Formula; Space group; System; Method; Result; expt.
YBCO (Ba2YCu3O7); -; (001) surface; r2SCAN meta-GGA; surface energy 0.8 J/m²; -
SrAlSiN3; Cc; -; r2SCAN meta-GGA; "density 4.18 g/cm³; energy above competing phases 5 meV/atom; cohesive energy 5.54 eV/atom"; SrAlSiN3 (orthorhombic, Cmc21): density = 4.145 g/cm³ (calculated from X-ray cell)
Ta3Al2C; P4132; -; r2SCAN meta-GGA; computed band gap 0.0 eV; -
Pd3Bi; Pmma; -; r2SCAN meta-GGA; formation energy -0.2 eV per atom; -